{"compound": "ZrO₂ on SiO₂ (both amorphous)", "system": "O atom (bonded to 4 Zr at 2.14 to 2.34 Å; 2.2 Å into the amorphous ZrO2 from the interface) in a stack", "method": "PBEsol ΔSCF on HSE06 geometries", "remark": "atoms' shifts narrowly missed their lab check; one small model of the interface", "core-level O 1s binding-energy shift (relative to the mean line inside the amorphous ZrO2) [eV]": -0.04, "initial-state part of the O 1s shift (relative to the mean line inside the amorphous ZrO2) [eV]": -0.02, "final-state (screening) part of the O 1s shift (relative to the mean line inside the amorphous ZrO2) [eV]": -0.02}
{"compound": "YAu₂Si₂", "space_group": "I4/mmm, No. 139", "system": "r2SCAN structure", "method": "r²SCAN + spin-orbit coupling + Boltzmann transport with a constant relaxation time", "remark": "the same calculation in r2SCAN missed its lab check on Hall coefficients for a constant mean free path", "ordinary weak-field Hall coefficient at 295 K (negative if electron-like) (field along a) [×10⁻¹⁰ m³/C]": 1.93, "ordinary weak-field Hall coefficient at 295 K (negative if electron-like) (field along c) [×10⁻¹⁰ m³/C]": 0.779, "ordinary weak-field Hall coefficient at 295 K (negative if electron-like) (averaged over directions) [×10⁻¹⁰ m³/C]": 1.54}